First-principles data

Within a mean-field microkinetic model on RPBE//rev-vdW-DF2 (worse than guessing on published processes), thermal ALD of Al3Sc on Al/Sc-terminated Al3Sc(111) from Sc(MeCp)3, then Al(CH3)3 (doses: 10 Pa for 2 s then 100 Pa for 10 s, with 5 s purges) (remark: this model missed its lab check; growth from the precursor alone may be false; the precursor already loosens a ligand as it lands; the model has no sink for the precursor's carbon, so any that stays limits growth; no growth of Al3Sc; that may be false, as this functional puts deposition too far uphill) is found to have a net growth per cycle of aluminum at a deposition temperature of 100 °C of 0.00 atoms/nm² and a net growth per cycle of scandium at a deposition temperature of 100 °C of 0.00 atoms/nm².
Within a mean-field microkinetic model on rev-vdW-DF2 (worse than guessing on published processes), NiAl deposited by thermal ALD on Al/Ni-terminated NiAl(110) with sequential exposures to Ni(Me-AMD)2 and then Al(C2H5)3 (doses: 10 Pa for 2 s then 100 Pa for 10 s, with 5 s purges, Me-amd: N,N'-dimethylacetamidinate) (remark: this model missed its lab check; growth from the precursor alone may be false; the precursor already loosens a ligand as it lands; the model has no sink for the precursor's carbon, so any that stays limits growth; unlimited, CVD-like growth from an endless supply of gas, off the film's composition, with solid C favoured) is found to have a net growth per cycle of aluminum at a deposition temperature of 100 °C of 0.00 atoms/nm², a net growth per cycle of nickel at a deposition temperature of 100 °C of 1.8 atoms/nm², a net growth per cycle of aluminum at a deposition temperature of 200 °C of 0.26 atoms/nm², a net growth per cycle of nickel at a deposition temperature of 200 °C of 800 atoms/nm², a net growth per cycle of aluminum at a deposition temperature of 300 °C of 24 atoms/nm² and a net growth per cycle of nickel at a deposition temperature of 300 °C of 7700 atoms/nm².
thermal ALD of CoAl on Al/Co-terminated CoAl(110) from CoH(PF3)4, then AlCl3, then H2 (doses: 10 Pa for 2 s then 100 Pa for 10 s then 100 Pa for 10 s, with 5 s purges) was studied in a mean-field microkinetic model on rev-vdW-DF2 (worse than guessing on published processes) (remark: this model missed its lab check; growth from the precursor alone may be false; no growth of CoAl, with solid Co2P favoured; that may be false, as this functional puts deposition too far uphill; not yet steady), where its net growth per cycle of aluminum at a deposition temperature of 200 °C equals -0.012 atoms/nm², its net growth per cycle of cobalt at a deposition temperature of 200 °C equals 0.0083 atoms/nm², its net growth per cycle of aluminum at a deposition temperature of 300 °C equals -0.0091 atoms/nm², its net growth per cycle of cobalt at a deposition temperature of 300 °C equals 0.029 atoms/nm², its net growth per cycle of aluminum at a deposition temperature of 400 °C equals 0.072 atoms/nm² and its net growth per cycle of cobalt at a deposition temperature of 400 °C equals 0.072 atoms/nm².
thermal ALD of Al3Ti on Al-terminated Al3Ti(110) from Ti(CH3CH(CH3)O)4, then Al(C2H5)3 (doses: 10 Pa for 2 s then 100 Pa for 10 s, with 5 s purges) was studied in a mean-field microkinetic model on optB88-vdW//rev-vdW-DF2 (worse than guessing on published processes) (remark: this model missed its lab check; the model has no sink for the precursor's carbon, so any that stays limits growth; saturation is unsure, as dense layers rebuild the surface; no growth of Al3Ti, with solid TiC favoured; that may be false, as this functional puts deposition too far uphill; not yet steady), where its net growth per cycle of aluminum at a deposition temperature of 100 °C equals -0.017 atoms/nm² and its net growth per cycle of titanium at a deposition temperature of 100 °C equals 0.023 atoms/nm².
Within a mean-field microkinetic model on r²SCAN+rVV10//rev-vdW-DF2 (worse than guessing on published processes), thermal ALD of CuAl2 on Al-terminated θ-CuAl2(001) from Cu(P(CH3)3)Cp, then Al(CH3CH(CH2)CH3)3 (doses: 10 Pa for 2 s then 100 Pa for 10 s, with 5 s purges) (remark: this model missed its lab check; the precursor already loosens a ligand as it lands; the model has no sink for the precursor's carbon, so any that stays limits growth; saturation is unsure, as dense layers rebuild the surface; the cycles deposit an excess of the co-reactant's metal, off the film's composition, with solid Al4C3 favoured; the amount may depend on the film's assumed reach; the co-reactant alone keeps depositing its own metal) is found to have a net growth per cycle of aluminum at a deposition temperature of 100 °C of 400 atoms/nm² and a net growth per cycle of copper at a deposition temperature of 100 °C of 9.4 atoms/nm².
thermal ALD of RuAl on Al-terminated RuAl(100) from Ru(tmm)(CO)3, then Al(N(CH3)2)3, then H2 (doses: 10 Pa for 2 s then 100 Pa for 10 s then 100 Pa for 10 s, with 5 s purges, tmm: trimethylenemethane) was studied in a mean-field microkinetic model on RPBE//rev-vdW-DF2 (worse than guessing on published processes) (remark: this model missed its lab check; growth from the precursor alone may be false; the model has no sink for the precursor's carbon, so any that stays limits growth; the cycles deposit an excess of the co-reactant's metal, with solid C favoured; the co-reactant alone keeps depositing its own metal), where its net growth per cycle of aluminum at a deposition temperature of 400 °C equals 23 atoms/nm² and its net growth per cycle of ruthenium at a deposition temperature of 400 °C equals 0.00 atoms/nm².
Within a mean-field microkinetic model on optB88-vdW//rev-vdW-DF2 (worse than guessing on published processes), thermal ALD of RhAl on Al/Rh-terminated RhAl(110) from [RhCl(CO)2]2, then Al(CH3)3 (doses: 10 Pa for 2 s then 100 Pa for 10 s, with 5 s purges) (remark: this model missed its lab check; growth from the precursor alone may be false; the model has no sink for the precursor's carbon, so any that stays limits growth; saturation is unsure, as dense layers rebuild the surface; unlimited, CVD-like growth from an endless supply of gas, with solid C favoured) is found to have a net growth per cycle of aluminum at a deposition temperature of 400 °C of 0.32 atoms/nm² and a net growth per cycle of rhodium at a deposition temperature of 400 °C of 0.32 atoms/nm².
the Al-terminated TiAl(110) surface (γ phase) exposed in turn to Ti(CH3)Cl3, Al(CH3)2Cl and H2 during thermal ALD of TiAl (doses: 10 Pa for 2 s then 100 Pa for 10 s then 100 Pa for 10 s, with 5 s purges) was studied in a mean-field microkinetic model on rev-vdW-DF2 (worse than guessing on published processes) (remark: this model missed its lab check; growth from the precursor alone may be false; the model has no sink for the precursor's carbon, so any that stays limits growth; saturation is unsure, as dense layers rebuild the surface; no growth of TiAl, with solid TiC favoured; that may be false, as this functional puts deposition too far uphill), where its net growth per cycle of aluminum at a deposition temperature of 100 °C equals 0.00 atoms/nm² and its net growth per cycle of titanium at a deposition temperature of 100 °C equals 0.00 atoms/nm².
Within a mean-field microkinetic model on rev-vdW-DF2 (worse than guessing on published processes), thermal ALD of IrAl on Al/Ir-terminated IrAl(110) using Ir(CH2CHCH2)3 and then AlH(CH3)2 (doses: 10 Pa for 2 s then 100 Pa for 10 s, with 5 s purges) (remark: this model missed its lab check; the model has no sink for the precursor's carbon, so any that stays limits growth; the cycles deposit an excess of the co-reactant's metal, with solid C favoured; the co-reactant alone keeps depositing its own metal) is found to have a net growth per cycle of aluminum at a deposition temperature of 300 °C of 2.3 atoms/nm², a net growth per cycle of iridium at a deposition temperature of 300 °C of 0.00 atoms/nm², a net growth per cycle of aluminum at a deposition temperature of 400 °C of 150 atoms/nm² and a net growth per cycle of iridium at a deposition temperature of 400 °C of 0.011 atoms/nm².
Within a mean-field microkinetic model on rev-vdW-DF2 (worse than guessing on published processes), the Al3Ta film grown by thermal ALD from successive Ta(CH3O)5, AlCl3 and H2 exposures, in that order, on Al-terminated Al3Ta(110) (doses: 10 Pa for 2 s then 100 Pa for 10 s then 100 Pa for 10 s, with 5 s purges) (remark: this model missed its lab check; the model has no sink for the precursor's carbon, so any that stays limits growth; saturation is unsure, as dense layers rebuild the surface; no growth of Al3Ta, with solid TaC favoured; that may be false, as this functional puts deposition too far uphill; not yet steady) is found to have a net growth per cycle of aluminum at a deposition temperature of 100 °C of -0.074 atoms/nm², a net growth per cycle of tantalum at a deposition temperature of 100 °C of 0.044 atoms/nm², a net growth per cycle of aluminum at a deposition temperature of 200 °C of 0.00 atoms/nm² and a net growth per cycle of tantalum at a deposition temperature of 200 °C of 0.0073 atoms/nm².